Crystal & Space group & Method & Remark & K/G & P-wave velocity V$_P$ [km s⁻¹] & Shear-wave speed c$_s$ [km s⁻¹] & Debye sound velocity v$_D$ [km s⁻¹] & Characteristic Debye temperature Θ [K] & Minimal lattice thermal conductivity (k$_{min}$) [W/m-K] \\
\hline
Ba2MnP2 & Ibam & r2SCAN+rVV10 & - & 2.16 & 4.00 & 2.14 & 2.39 & 234 & 0.50 \\
Y$_5$Pd$_2$As & I4/mcm, #140 & r²SCAN & metallic, and in good metals electrons carry most of the heat & 3.39 & 4.04 & 1.86 & 2.09 & 214 & 0.51 \\
LaPtGa$_4$ & Cmcm, #63 & r²SCAN & metallic, and in good metals electrons carry most of the heat & 1.92 & 4.18 & 2.32 & 2.58 & 286 & 0.68 \\
Ni$_3$Ir$_2$Zn$_2$ & C2/m, #12 & r²SCAN & metallic, and in good metals electrons carry most of the heat & 2.56 & 4.83 & 2.45 & 2.74 & 353 & 1.0 \\